DFT results

Task: estimate the r²SCAN result for an O atom (neighbours Zn at 1.86 Å (which has 3 O), Zn at 1.92 Å (4 O), In at 2.11 Å (5 O); 3.58 Å from the defect) at an O vacancy (charge +1; the missing O was bonded to 2 Ga and 1 Zn; nearest metals Ga at 1.8 Å, Ga at 1.8 Å, Zn at 2.1 Å, Zn at 2.9 Å and Zn at 3.6 Å) in low-density a-InGaZnO₄ (ρ = 5.24 g/cm³) (remark: not checked against measurements; a learned potential made the glass; the structure isn't a minimum in HSE06; this form is never the stable one in HSE06).
Answer: isotropic hyperfine interaction constant of the ¹⁷O nucleus -33.4 MHz, smallest-magnitude principal value of the ¹⁷O hyperfine tensor -21.4 MHz, intermediate-magnitude principal value of the ¹⁷O hyperfine tensor -21.8 MHz and principal ¹⁷O hyperfine coupling constant of largest magnitude -57.1 MHz

Q: What does HSE06 on r2SCAN geometries give for an O atom (neighbours Ga at 1.84 Å (which has 4 O), Zn at 1.92 Å (4 O), Zn at 1.94 Å (4 O); H at 2.15 Å; 2.15 Å from the defect) at interstitial H (charge 0; as H on metal; nearest metals Zn at 1.7 Å, Ga at 2.0 Å, Zn at 2.3 Å, Ga at 2.5 Å and Ga at 3.4 Å) in non-crystalline In–Ga–Zn oxide with [In]:[Ga]:[Zn] = 1:1:2 (remark: a learned potential made the glass; the structure isn't a minimum in HSE06; this form is never the stable one in HSE06)?
A: The isotropic hyperfine interaction constant of the ¹⁷O nucleus is -51.0 MHz, the smallest-magnitude principal value of the ¹⁷O hyperfine tensor is -13.0 MHz, the intermediate-magnitude principal value of the ¹⁷O hyperfine tensor is -13.0 MHz and the principal ¹⁷O hyperfine coupling constant of largest magnitude is -129 MHz.

Task: estimate the r²SCAN result for an O atom (neighbours Ga at 1.84 Å (which has 4 O), Ga at 1.86 Å (4 O), In at 2.13 Å (5 O); 5.37 Å from the defect) at an O vacancy holding one H (charge 0; as H on metal; the missing O was bonded to 3 Ga; nearest metals Ga at 1.7 Å, Ga at 1.8 Å, Ga at 2.2 Å, Ga at 3.4 Å and Ga at 3.5 Å) in amorphous In-Ga mixed oxide with a molar In-to-Ga ratio of 1:5 (remark: not checked against measurements; a learned potential made the glass; it may ionize in a larger cell; this form is never the stable one in HSE06).
Answer: isotropic hyperfine interaction constant of the ¹⁷O nucleus -122 MHz, smallest-magnitude principal value of the ¹⁷O hyperfine tensor -114 MHz, intermediate-magnitude principal value of the ¹⁷O hyperfine tensor -114 MHz and principal ¹⁷O hyperfine coupling constant of largest magnitude -139 MHz

Q: What does HSE06 on r2SCAN geometries give for an O atom (neighbours Ga at 1.91 Å (which has 4 O), Ga at 1.94 Å (4 O), Ga at 1.96 Å (4 O); 2.22 Å from the defect) at an O vacancy (charge +1; the missing O was bonded to 3 Ga; nearest metals Ga at 1.6 Å, Ga at 1.8 Å, Ga at 1.9 Å, Ga at 3.3 Å and Zn at 3.5 Å) in amorphous Ga-Zn mixed oxide with a molar Ga-to-Zn ratio of 2:1 (remark: not checked against measurements; a learned potential made the glass; it may ionize in a larger cell; this form is never the stable one in HSE06)?
A: The isotropic hyperfine interaction constant of the ¹⁷O nucleus is -129 MHz, the smallest-magnitude principal value of the ¹⁷O hyperfine tensor is -119 MHz, the intermediate-magnitude principal value of the ¹⁷O hyperfine tensor is -119 MHz and the principal ¹⁷O hyperfine coupling constant of largest magnitude is -149 MHz.

Q: What does HSE06 on r2SCAN geometries give for an O atom (neighbours Ga at 1.80 Å (which has 3 O), Zn at 1.94 Å (4 O), Zn at 2.01 Å (4 O); 1.85 Å from the defect) at an O vacancy (charge +1; the missing O was bonded to 2 Ga and 1 Zn; nearest metals Ga at 1.6 Å, Ga at 1.9 Å, Zn at 2.1 Å, Zn at 3.8 Å and Ga at 3.8 Å) in non-crystalline In–Ga–Zn oxide with [In]:[Ga]:[Zn] = 1:3:2 (remark: not checked against measurements; a learned potential made the glass; this form is never the stable one in HSE06)?
A: The isotropic hyperfine interaction constant of the ¹⁷O nucleus is -48.9 MHz, the smallest-magnitude principal value of the ¹⁷O hyperfine tensor is -35.6 MHz, the intermediate-magnitude principal value of the ¹⁷O hyperfine tensor is -36.0 MHz and the principal ¹⁷O hyperfine coupling constant of largest magnitude is -74.9 MHz.

Q: What does LAK on r2SCAN geometries give for an O atom (neighbours Zn at 1.93 Å (which has 5 O), Zn at 1.99 Å (4 O), Zn at 2.02 Å (4 O), In at 2.22 Å (4 O); 2.91 Å from the defect) at an O vacancy holding one H (charge 0; as H on metal; the missing O was bonded to 1 In, 2 Ga and 1 Zn; nearest metals Ga at 1.7 Å, In at 1.8 Å, Ga at 2.1 Å, Zn at 2.6 Å and Zn at 3.6 Å) in non-crystalline In–Ga–Zn oxide with [In]:[Ga]:[Zn] = 1:2:1 (remark: not checked against measurements; a learned potential made the glass; this form is never the stable one in HSE06)?
A: The isotropic hyperfine interaction constant of the ¹⁷O nucleus is -39.3 MHz, the smallest-magnitude principal value of the ¹⁷O hyperfine tensor is -30.4 MHz, the intermediate-magnitude principal value of the ¹⁷O hyperfine tensor is -30.5 MHz and the principal ¹⁷O hyperfine coupling constant of largest magnitude is -57.1 MHz.

Q: What does r²SCAN give for an O atom (neighbours Ga at 1.97 Å (which has 5 O), Zn at 1.98 Å (4 O), Zn at 2.10 Å (5 O), In at 2.15 Å (4 O); 3.22 Å from the defect) at an O vacancy holding one H (charge 0; as H on metal; the missing O was bonded to 3 In; nearest metals In at 1.9 Å, In at 2.1 Å, In at 2.5 Å, Zn at 2.6 Å and In at 3.6 Å) in amorphous In-Ga-Zn oxide (In:Ga:Zn = 3:1:1) (remark: not checked against measurements; a learned potential made the glass; this form is never the stable one in HSE06)?
A: The isotropic hyperfine interaction constant of the ¹⁷O nucleus is -33.3 MHz, the smallest-magnitude principal value of the ¹⁷O hyperfine tensor is -17.1 MHz, the intermediate-magnitude principal value of the ¹⁷O hyperfine tensor is -17.2 MHz and the principal ¹⁷O hyperfine coupling constant of largest magnitude is -65.6 MHz.

Task: estimate the LAK on r2SCAN geometries result for an O atom (neighbours Ga at 1.85 Å (which has 4 O), Ga at 1.89 Å (4 O), Ga at 1.96 Å (5 O); 3.46 Å from the defect) at an O vacancy holding one H (charge 0; as H on metal; the missing O was bonded to 3 Ga; nearest metals Ga at 1.6 Å, Ga at 2.0 Å, Ga at 2.1 Å, Ga at 3.3 Å and Ga at 3.4 Å) in Ga₂O₃ in the amorphous state (remark: not checked against measurements; a learned potential made the glass; this form is never the stable one in HSE06).
Answer: isotropic hyperfine interaction constant of the ¹⁷O nucleus -57.4 MHz, smallest-magnitude principal value of the ¹⁷O hyperfine tensor -49.9 MHz, intermediate-magnitude principal value of the ¹⁷O hyperfine tensor -50.2 MHz and principal ¹⁷O hyperfine coupling constant of largest magnitude -72.1 MHz

Task: estimate the r²SCAN result for an O atom (neighbours Ga at 1.87 Å (which has 3 O), Zn at 2.02 Å (4 O), Zn at 2.03 Å (4 O), In at 2.16 Å (5 O); 2.84 Å from the defect) at an O vacancy holding one H (charge 0; as H on metal; the missing O was bonded to 1 Ga and 2 Zn; nearest metals Ga at 1.8 Å, Zn at 1.9 Å, Zn at 2.1 Å, Zn at 3.2 Å and Zn at 3.2 Å) in amorphous In-Ga-Zn oxide (In:Ga:Zn = 1:1:4) (remark: not checked against measurements; a learned potential made the glass; this form is never the stable one in HSE06).
Answer: isotropic hyperfine interaction constant of the ¹⁷O nucleus -40.3 MHz, smallest-magnitude principal value of the ¹⁷O hyperfine tensor -32.1 MHz, intermediate-magnitude principal value of the ¹⁷O hyperfine tensor -32.3 MHz and principal ¹⁷O hyperfine coupling constant of largest magnitude -56.6 MHz

Task: estimate the r²SCAN result for an O atom (neighbours Zn at 2.02 Å (which has 3 O), Zn at 2.09 Å (4 O), In at 2.15 Å (5 O), In at 2.18 Å (6 O); 2.74 Å from the defect) at an O vacancy (charge +1; the missing O was bonded to 1 In and 3 Zn; nearest metals Zn at 1.6 Å, Zn at 1.9 Å, In at 2.5 Å, Zn at 3.2 Å and Zn at 3.5 Å) in non-crystalline In–Ga–Zn oxide with [In]:[Ga]:[Zn] = 2:1:2 (remark: not checked against measurements; a learned potential made the glass; this form is never the stable one in HSE06).
Answer: isotropic hyperfine interaction constant of the ¹⁷O nucleus -35.1 MHz, smallest-magnitude principal value of the ¹⁷O hyperfine tensor -30.0 MHz, intermediate-magnitude principal value of the ¹⁷O hyperfine tensor -30.1 MHz and principal ¹⁷O hyperfine coupling constant of largest magnitude -45.0 MHz

Q: What does LAK on r2SCAN geometries give for an O atom (neighbours Zn at 1.88 Å (which has 4 O), Zn at 1.97 Å (4 O), In at 2.06 Å (4 O); H at 2.29 Å; 2.29 Å from the defect) with the most spin in its sphere at interstitial H (charge 0; as H on metal; nearest metals Zn at 1.7 Å, In at 2.1 Å, In at 3.0 Å, In at 3.1 Å and In at 3.2 Å) in amorphous In-Zn oxide (In:Zn = 5:1) (remark: a learned potential made the glass; the structure isn't a minimum in HSE06; this form is never the stable one in HSE06)?
A: The isotropic hyperfine interaction constant of the ¹⁷O nucleus is -56.0 MHz, the smallest-magnitude principal value of the ¹⁷O hyperfine tensor is -5.0 MHz, the intermediate-magnitude principal value of the ¹⁷O hyperfine tensor is -6.0 MHz and the principal ¹⁷O hyperfine coupling constant of largest magnitude is -157 MHz.

Q: What does r²SCAN give for an O atom (neighbours Ga at 1.84 Å (which has 3 O), Ga at 1.87 Å (4 O), Zn at 2.09 Å (5 O); 2.57 Å from the defect) at an O vacancy (charge +1; the missing O was bonded to 2 Ga and 2 Zn; nearest metals Zn at 1.9 Å, Ga at 2.0 Å, Ga at 2.5 Å, Zn at 2.6 Å and Zn at 3.1 Å) in amorphous Ga-Zn mixed oxide with a molar Ga-to-Zn ratio of 1:1 (remark: not checked against measurements; a learned potential made the glass; this form is never the stable one in HSE06)?
A: The isotropic hyperfine interaction constant of the ¹⁷O nucleus is -58.5 MHz, the smallest-magnitude principal value of the ¹⁷O hyperfine tensor is -50.4 MHz, the intermediate-magnitude principal value of the ¹⁷O hyperfine tensor is -50.9 MHz and the principal ¹⁷O hyperfine coupling constant of largest magnitude is -74.2 MHz.

Task: estimate the LAK on r2SCAN geometries result for an O atom (neighbours In at 2.06 Å (which has 6 O), In at 2.07 Å (4 O), In at 2.25 Å (6 O); 2.73 Å from the defect) at an O vacancy (charge +1; the missing O was bonded to 1 In and 3 Zn; nearest metals In at 1.9 Å, Zn at 2.2 Å, Zn at 2.5 Å, Zn at 2.5 Å and In at 3.3 Å) in amorphous In-Zn oxide (In:Zn = 1:3) (remark: not checked against measurements; a learned potential made the glass; it may ionize in a larger cell; this form is never the stable one in HSE06).
Answer: isotropic hyperfine interaction constant of the ¹⁷O nucleus -69.6 MHz, smallest-magnitude principal value of the ¹⁷O hyperfine tensor -60.9 MHz, intermediate-magnitude principal value of the ¹⁷O hyperfine tensor -61.3 MHz and principal ¹⁷O hyperfine coupling constant of largest magnitude -86.5 MHz

Task: estimate the r²SCAN result for an O atom (neighbours Ga at 1.85 Å (which has 4 O), Ga at 1.86 Å (3 O), Zn at 2.07 Å (5 O); 3.06 Å from the defect) at an O vacancy (charge +1; the missing O was bonded to 2 Ga and 1 Zn; nearest metals Ga at 1.1 Å, Ga at 2.1 Å, Zn at 2.4 Å, Zn at 3.1 Å and Zn at 3.6 Å) in amorphous In-Ga-Zn oxide (In:Ga:Zn = 1:3:6) (remark: not checked against measurements; a learned potential made the glass; this form is never the stable one in HSE06).
Answer: isotropic hyperfine interaction constant of the ¹⁷O nucleus -35.3 MHz, smallest-magnitude principal value of the ¹⁷O hyperfine tensor -18.9 MHz, intermediate-magnitude principal value of the ¹⁷O hyperfine tensor -19.5 MHz and principal ¹⁷O hyperfine coupling constant of largest magnitude -67.6 MHz

Q: What does HSE06 on r2SCAN geometries give for an O atom (neighbours Ga at 1.85 Å (which has 4 O), Zn at 1.89 Å (4 O), Zn at 1.93 Å (3 O); 3.22 Å from the defect) at an O vacancy holding one H (charge 0; as H on metal; the missing O was bonded to 1 Ga and 3 Zn; nearest metals Ga at 1.8 Å, Zn at 2.1 Å, Zn at 2.2 Å, Zn at 3.0 Å and Ga at 3.3 Å) in amorphous Ga-Zn mixed oxide with a molar Ga-to-Zn ratio of 1:2 (remark: not checked against measurements; a learned potential made the glass; this form is never the stable one in HSE06)?
A: The isotropic hyperfine interaction constant of the ¹⁷O nucleus is -58.4 MHz, the smallest-magnitude principal value of the ¹⁷O hyperfine tensor is -49.3 MHz, the intermediate-magnitude principal value of the ¹⁷O hyperfine tensor is -49.4 MHz and the principal ¹⁷O hyperfine coupling constant of largest magnitude is -76.5 MHz.

Q: What does r²SCAN give for an O atom (neighbours Zn at 1.96 Å (which has 4 O), In at 2.11 Å (6 O), Zn at 2.13 Å (5 O), In at 2.14 Å (4 O); 3.0 Å from the defect) at an O vacancy (charge +1; the missing O was bonded to 3 In and 1 Zn; nearest metals Zn at 1.8 Å, In at 2.3 Å, In at 2.5 Å, In at 2.8 Å and In at 2.9 Å) in non-crystalline In–Ga–Zn oxide with [In]:[Ga]:[Zn] = 5:1:6 (remark: not checked against measurements; a learned potential made the glass; it may ionize in a larger cell; this form is never the stable one in HSE06)?
A: The isotropic hyperfine interaction constant of the ¹⁷O nucleus is -58.2 MHz, the smallest-magnitude principal value of the ¹⁷O hyperfine tensor is -44.7 MHz, the intermediate-magnitude principal value of the ¹⁷O hyperfine tensor is -44.9 MHz and the principal ¹⁷O hyperfine coupling constant of largest magnitude is -84.9 MHz.

Q: What does LAK on r2SCAN geometries give for an O atom (neighbours Zn at 1.92 Å (which has 3 O), Zn at 1.93 Å (3 O), Zn at 1.93 Å (4 O), Zn at 2.28 Å (4 O); 3.29 Å from the defect) at an O vacancy (charge +1; the missing O was bonded to 4 Zn; nearest metals Zn at 1.8 Å, Zn at 2.3 Å, Zn at 2.5 Å, Zn at 2.7 Å and Zn at 3.1 Å) in amorphous Ga-Zn mixed oxide with a molar Ga-to-Zn ratio of 1:5 (remark: not checked against measurements; a learned potential made the glass; it may ionize in a larger cell; this form is never the stable one in HSE06)?
A: The isotropic hyperfine interaction constant of the ¹⁷O nucleus is -37.6 MHz, the smallest-magnitude principal value of the ¹⁷O hyperfine tensor is -31.2 MHz, the intermediate-magnitude principal value of the ¹⁷O hyperfine tensor is -31.3 MHz and the principal ¹⁷O hyperfine coupling constant of largest magnitude is -50.3 MHz.

Q: What does LAK on r2SCAN geometries give for an O atom (neighbours Zn at 1.98 Å (which has 4 O), Zn at 2.02 Å (4 O), Zn at 2.12 Å (4 O), In at 2.15 Å (5 O); 2.67 Å from the defect) at an O vacancy holding two H (charge +1; as two H on metals; the missing O was bonded to 1 In and 3 Zn; nearest metals Zn at 1.7 Å, In at 1.9 Å, Zn at 2.2 Å, Zn at 2.7 Å and In at 3.2 Å) in amorphous In-Zn mixed oxide with a molar In-to-Zn ratio of 1:2 (remark: a learned potential made the glass; this form is never the stable one in HSE06)?
A: The isotropic hyperfine interaction constant of the ¹⁷O nucleus is -14.4 MHz, the smallest-magnitude principal value of the ¹⁷O hyperfine tensor is -3.7 MHz, the intermediate-magnitude principal value of the ¹⁷O hyperfine tensor is -3.9 MHz and the principal ¹⁷O hyperfine coupling constant of largest magnitude is -35.6 MHz.

Task: estimate the r²SCAN result for an O atom (neighbours Ga at 1.82 Å (which has 4 O), Ga at 1.97 Å (6 O), Ga at 2.01 Å (4 O); 2.64 Å from the defect) at an O vacancy (charge +1; the missing O was bonded to 3 Ga; nearest metals Ga at 1.9 Å, Ga at 2.1 Å, Ga at 2.2 Å, Zn at 2.9 Å and Ga at 3.0 Å) in amorphous Ga-Zn mixed oxide with a molar Ga-to-Zn ratio of 5:1 (remark: not checked against measurements; a learned potential made the glass; it may ionize in a larger cell; this form is never the stable one in HSE06).
Answer: isotropic hyperfine interaction constant of the ¹⁷O nucleus -90.0 MHz, smallest-magnitude principal value of the ¹⁷O hyperfine tensor -81.0 MHz, intermediate-magnitude principal value of the ¹⁷O hyperfine tensor -81.0 MHz and principal ¹⁷O hyperfine coupling constant of largest magnitude -107 MHz

Task: estimate the HSE06 on r2SCAN geometries result for an O atom (neighbours Ga at 1.99 Å (which has 4 O), In at 2.10 Å (5 O), In at 2.19 Å (6 O), In at 2.23 Å (6 O); 2.78 Å from the defect) at an O vacancy (charge +1; the missing O was bonded to 2 Ga; nearest metals Ga at 1.9 Å, Ga at 2.4 Å, Zn at 2.7 Å, Ga at 2.9 Å and Zn at 3.0 Å) in non-crystalline In–Ga–Zn oxide with [In]:[Ga]:[Zn] = 1:4:1 (remark: not checked against measurements; a learned potential made the glass; this form is never the stable one in HSE06).
Answer: isotropic hyperfine interaction constant of the ¹⁷O nucleus -90.0 MHz, smallest-magnitude principal value of the ¹⁷O hyperfine tensor -80.0 MHz, intermediate-magnitude principal value of the ¹⁷O hyperfine tensor -80.0 MHz and principal ¹⁷O hyperfine coupling constant of largest magnitude -111 MHz

Task: estimate the LAK on r2SCAN geometries result for an O atom (neighbours Ga at 1.84 Å (which has 3 O), Ga at 1.88 Å (4 O), Ga at 2.01 Å (5 O); 3.0 Å from the defect) at an O vacancy (charge +1; the missing O was bonded to 3 Ga; nearest metals Ga at 2.0 Å, Ga at 2.1 Å, Ga at 2.4 Å, Ga at 2.8 Å and Ga at 3.3 Å) in amorphous In-Ga oxide (In:Ga = 1:2) (remark: not checked against measurements; a learned potential made the glass; this form is never the stable one in HSE06).
Answer: isotropic hyperfine interaction constant of the ¹⁷O nucleus -43.4 MHz, smallest-magnitude principal value of the ¹⁷O hyperfine tensor -35.0 MHz, intermediate-magnitude principal value of the ¹⁷O hyperfine tensor -35.5 MHz and principal ¹⁷O hyperfine coupling constant of largest magnitude -59.6 MHz

Q: What does r²SCAN give for an O atom (neighbours In at 2.17 Å (which has 5 O), In at 2.18 Å (6 O), In at 2.22 Å (5 O), In at 2.29 Å (6 O); 3.82 Å from the defect) at an O vacancy holding one H (charge 0; as H on metal; the missing O was bonded to 2 In and 1 Ga; nearest metals In at 1.9 Å, In at 2.0 Å, Ga at 2.7 Å, In at 3.4 Å and In at 3.6 Å) in amorphous In-Ga oxide (In:Ga = 2:1) (remark: not checked against measurements; a learned potential made the glass; it may ionize in a larger cell; this form is never the stable one in HSE06)?
A: The isotropic hyperfine interaction constant of the ¹⁷O nucleus is -56.9 MHz, the smallest-magnitude principal value of the ¹⁷O hyperfine tensor is -44.3 MHz, the intermediate-magnitude principal value of the ¹⁷O hyperfine tensor is -44.8 MHz and the principal ¹⁷O hyperfine coupling constant of largest magnitude is -81.6 MHz.